First-principles data

- amorphous Si3N4 with 4.3 NH2 and 4.3 NH per nm², reaction N-H* + HfCp(NMe2)3 → N-Hf(C5H5)(NMe2)2* + HNMe2 (HfCp(NMe2)3 = (cyclopentadienyl)tris(dimethylamido)hafnium) at a full inhibitor layer of butanoic acid (bound by nPrCOOH + NH2* → C4H7O2* + NH3; 4.3 per nm²), 1.16 nm² cell: r2SCAN+rVV10 (remark: not checked against measurements; from a constrained structure, not a true saddle; its edge-sharing tetrahedra may be unusually reactive; one patch of a glass that a learned potential made; the slab has a lower form) ETS − E(separated reactants) 4.67 eV, transition-state energy relative to the adsorbed state 5.56 eV, ΔE‡ shift of the TS level by the inhibitor (inhibited − uninhibited, best site on each) 5.15 eV
- bare Pt(111) slab, reaction MoO2Cl2 → MoO2Cl* + Cl* at a full inhibitor layer of ethanol (bound by EtOH → C2H5O* + ½ H2; 4.2 per nm²), less one molecule per cell,, slab cell with a surface area of 1.67 nm²: rev-vdW-DF2//r2SCAN+rVV10 (remark: not checked against measurements; a lower path may exist; from a constrained structure, not a true saddle; the top may be a constrained point on the way into the layer) ETS − E(separated reactants) 0.05 eV, ΔE‡ shift of the TS level by the inhibitor (inhibited − uninhibited, best site on each) 1.14 eV
- bare TiN(100), reaction Ru(tmm)(CO)3 → Ru(tmm)(CO)2* + CO* (Ru(tmm)(CO)3 = tricarbonyl(trimethylenemethane)ruthenium) at a full inhibitor layer of 3-hexyne (bound by hexyne → C6H9* + ½ H2; 2.8 per nm²), 1.78 nm² cell: optB88-vdW//r2SCAN+rVV10 (remark: not checked against measurements; from a constrained structure, not a true saddle) ETS − E(separated reactants) 1.09 eV, ΔE‡ shift of the TS level by the inhibitor (inhibited − uninhibited, best site on each) 1.66 eV
- low-density a-SiO2, reaction Si-O + HF → Si-F + H-O of one molecule with one Si-O bond, single typical site: bond length 1.61 Å, Si under attack with 4 O neighbors, departing O with 2 Si neighbors and a bond angle of 146°: rev-vdW-DF2 on r2SCAN+rVV10 geometries (remark: barely checked against measurements; the glass is a bond-switching model; probably about 0.2 eV too low, to judge by coupled cluster on molecules; the attacked bond doesn't fully break) energy of the transition state with respect to the separated reactants (free molecule and glass) 1.00 eV, reaction barrier measured from the molecule's most stable state beside the bond 1.33 eV
- bare Ru(0001) slab, reaction Hf(NEtMe)4 → C12H31HfN4* + H* (by C-H scission; Hf(NEtMe)4 = tetrakis(ethylmethylamido)hafnium) at a full inhibitor layer of butanethiol (bound by BuSH → C4H9S* + ½ H2; 5.7 per nm²), slab cell with a surface area of 1.57 nm²: optB88-vdW//r2SCAN+rVV10 (remark: not checked against measurements; from a constrained structure, not a true saddle) ETS − E(separated reactants) 5.15 eV, transition-state energy relative to the adsorbed state 6.06 eV, ΔE‡ shift of the TS level by the inhibitor (inhibited − uninhibited, best site on each) 7.77 eV
- bare Cu(111) slab, reaction [C6H6N]* + TaCl5 → Cl* + [C6H6N]TaCl4 at a full inhibitor layer of aniline (bound by aniline → C6H6N* + ½ H2; 5.4 per nm²), slab cell with a surface area of 1.48 nm²: optB88-vdW//r2SCAN+rVV10 (remark: not checked against measurements; a lower path may exist; an inhibitor lifts off the surface, over an unknown barrier; the top may be a constrained point on the way into the layer) ETS − E(separated reactants) 5.89 eV
- non-crystalline TiO2 with 4.1 surface OH groups per square nanometer, reaction O-H* + TiCl4 → O-TiCl3* + HCl at a full inhibitor layer of aniline (bound by aniline + OH* → C6H6N* + H2O; 2.7 per nm²), less one molecule per cell,, slab cell with a surface area of 1.46 nm²: HSE06-D3(BJ)//r2SCAN+rVV10 (remark: not checked against measurements; one patch of a glass that a learned potential made) ETS − E(separated reactants) -1.17 eV, transition-state energy relative to the adsorbed state 1.14 eV, ΔE‡ shift of the TS level by the inhibitor (inhibited − uninhibited, best site on each) 0.13 eV, adsorbed-product state energy with respect to the isolated reactants -1.44 eV, ΔE_rxn (separated reactants → separated products) -1.05 eV
- non-crystalline HfO2 with 6.7 surface OH groups per square nanometer, reaction O-H* + Hf(NMe2)4 → O-Hf(NMe2)3* + HNMe2 (Hf(NMe2)4 = tetrakis(dimethylamido)hafnium) at a full inhibitor layer of acetylacetone (enol) (bound by Hacac + OH* → C5H7O2* + H2O; 3.3 per nm²), less one molecule per cell,, slab cell with a surface area of 1.19 nm²: optB88-vdW//r2SCAN+rVV10 (remark: not checked against measurements; a surface atom is drawn up, over an unknown barrier; an unconfirmed saddle; one patch of a glass that a learned potential made) ETS − E(separated reactants) 0.40 eV, transition-state energy relative to the adsorbed state 1.39 eV, ΔE‡ shift of the TS level by the inhibitor (inhibited − uninhibited, best site on each) 2.41 eV
- bare W(110) slab, reaction HfI4 → HfI3* + I* at a full inhibitor layer of acetic acid (bound by AcOH → C2H3O2* + ½ H2; 7.4 per nm²), less one molecule per cell,, slab cell with a surface area of 1.48 nm²: rev-vdW-DF2//r2SCAN+rVV10 (remark: not checked against measurements; the inhibitors move aside, over an unknown barrier) ETS − E(separated reactants) 1.20 eV, transition-state energy relative to the adsorbed state 1.67 eV, ΔE‡ shift of the TS level by the inhibitor (inhibited − uninhibited, best site on each) 5.90 eV, adsorbed-product state energy with respect to the isolated reactants 1.14 eV
- a-SiN:H with 20 at.% H (Si44N62H26 model), reaction Si-H + HF → Si-F + H2 of one molecule with one Si-H bond, cleavage of one 1.49 Å bond chosen for a low-lying product, between an attacked Si bonded to 1 H and 3 N and a leaving H bonded to 1 Si: r2SCAN on r2SCAN+rVV10 geometries (remark: barely checked against measurements; the glass is a bond-switching model; probably about 0.2 eV too low, to judge by coupled cluster on molecules) energy of the transition state with respect to the separated reactants (free molecule and glass) 1.02 eV, reaction barrier measured from the molecule's most stable state beside the bond 1.01 eV
- bare Mo(110) slab, reaction Mo(cht)(CO)3 → Mo(cht)(CO)2* + CO* (Mo(cht)(CO)3 = tricarbonyl(cycloheptatriene)molybdenum) at a full inhibitor layer of butanethiol (bound by BuSH → C4H9S* + ½ H2; 5.9 per nm²), slab cell with a surface area of 1.54 nm²: optB88-vdW//r2SCAN+rVV10 (remark: not checked against measurements; the inhibitors move aside, over an unknown barrier; the top may be a constrained point on the way into the layer) ETS − E(separated reactants) 5.81 eV, ΔE‡ shift of the TS level by the inhibitor (inhibited − uninhibited, best site on each) 10.46 eV
- non-crystalline Al2O3 with 7.2 surface OH groups per square nanometer, reaction [C5H7O2]* + WCl5 → Cl* + [C5H7O2]WCl4 at a full inhibitor layer of acetylacetone (enol) (bound by Hacac + OH* → C5H7O2* + H2O; 3.6 per nm²), slab cell with a surface area of 1.11 nm²: r2SCAN+rVV10 (remark: not checked against measurements; from a constrained structure, not a true saddle; one patch of a glass that a learned potential made; the slab has a lower form; the true top may be higher) ETS − E(separated reactants) 2.39 eV, transition-state energy relative to the adsorbed state 3.06 eV
- a-SiBCN (8 at.% H, Si28B24N54C8H10 supercell), reaction Si-C + NH3 → Si-NH2 + H-C of one molecule with one Si-C bond, for one representative 1.88 Å Si–C bond, attacked Si coordinated by 3 N and 1 C, leaving C by 1 B and 3 Si, at 77°, 99° and 115° to the breaking bond: rev-vdW-DF2 on r2SCAN+rVV10 geometries (remark: barely checked against measurements; the glass is a bond-switching model; other bonds change too; this glass's gap and easiest reactions may be those of defects; probably about 0.2 eV too low, to judge by coupled cluster on molecules; the highest of 2 saddles; the H passes by way of another atom; a higher saddle may lie on the way; the search may have missed a lower form; counted from a lower form of the glass) energy of the transition state with respect to the separated reactants (free molecule and glass) 2.86 eV
- disordered RuO2 layer on Ru(0001), with 3.8 OH per nm² (a model of ruthenium's native oxide), reaction O-H* + Ru(EtCp)2 → O-Ru(EtCp)* + EtCpH (Ru(EtCp)2 = bis(ethylcyclopentadienyl)ruthenium) at a full inhibitor layer of (dimethylamino)trimethylsilane (bound by SiMe3(NMe2) + H* → SiC3H9* + C2H7N; 2.5 per nm²), less one molecule per cell,, 1.57 nm² cell: rev-vdW-DF2//r2SCAN+rVV10 (remark: not checked against measurements; an unconfirmed saddle; its electronic state is in doubt; one patch of a glass that a learned potential made) ETS − E(separated reactants) 1.78 eV, transition-state energy relative to the adsorbed state 2.54 eV, ΔE‡ shift of the TS level by the inhibitor (inhibited − uninhibited, best site on each) 1.32 eV
- bare (001) face of TiSi2 in the C54 structure (Strukturbericht notation), reaction Hf(NMe2)4 → Hf(NMe2)3* + NMe2* (Hf(NMe2)4 = tetrakis(dimethylamido)hafnium) at a full inhibitor layer of butylphosphonic acid (bound by BuPO3H2 → PC4H10O3* + H*; 3.8 per nm²), slab cell with a surface area of 1.57 nm²: optB88-vdW//r2SCAN+rVV10 (remark: not checked against measurements; from a constrained structure, not a true saddle; the slab has a lower form; the top may be a constrained point on the way into the layer) ETS − E(separated reactants) 1.00 eV, transition-state energy relative to the adsorbed state 2.15 eV, ΔE‡ shift of the TS level by the inhibitor (inhibited − uninhibited, best site on each) 3.71 eV